monoclinic lithium yttrium bromide Li3YBr6 (C2/m) was studied in r2SCAN+rVV10, where its enthalpy of formation equals -1.89 eV per atom.
Within r²SCAN, rhombohedral Li-Ca-Al compound LiCaAl4 (R-3m) is found to have a density of 2.17 g cm⁻³, an E_hull (compound itself excluded from the hull) of 55 meV atom⁻¹, a cohesive energy of the solid of 3.20 eV per atom and a density of states at the Fermi level of 0.45 per eV per atom.
Measurements on Mg3P2 (Ia-3) find a band gap of 1.6 eV (approximate value). Measurements on Mg3P2 (anti-Mn2O3 type, Ia-3) find a density of 2.06 g/cm³ (298 K). Within HSE, trigonal magnesium phosphide Mg3P2 (P-3m1) is found to have a calculated lowest direct bandgap of 2.61 eV, a density of 2.31 g cm⁻³ and an E_hull (compound itself excluded from the hull) of 31 meV atom⁻¹.
Cs2TiOF4 (Pna21) was studied in HSE, where its calculated E_g equals 6.50 eV.